compound & symmetry & theory & calculated band gap Eg [eV] & experiment \\
\hline
V3Si2O8 & No. 14 & HSE06 & 0.65 & - \\
In2SnSe & I-42d & HSE06 & 0.13 & - \\
Ga2VO4 & No. 74 & TASK & 0.16 & - \\
Ca4N2S & No. 63 & QSGW & 2.92 & - \\
CoNb3S6 & No. 182 & r2SCAN+rVV10 & 0.00 & band gap 0 eV (metallic, no gap) \\
Ca3Al2N4 & C2/c & HSE06 & 3.75 & - \\
TlYS2 & No. 166 & GW (G0W0 from r2SCAN) & 2.55 & - \\
LiH & No. 225 & HSE06 & 3.97 & - \\
Al8As7P & F-43m & HSE06 & 2.03 & - \\
Hf7SiO16 & No. 1 & r2SCAN & 4.97 & - \\
MnFe4Al3 & No. 123 & r2SCAN & 0.00 & - \\
Mo2CoB2 & No. 71 & r2SCAN & 0.00 & - \\
Pb2SiSe4 & No. 14 & r2SCAN+rVV10 & 1.87 & - \\
HgCd2SeS2 & No. 36 & G0W0 with spin-orbit coupling & 1.47 & - \\
NaGdCu2F8 & No. 97 & r2SCAN+U & 3.46 & - \\
O'3-NaNiO2 & - & HSE06 & 2.43 & - \\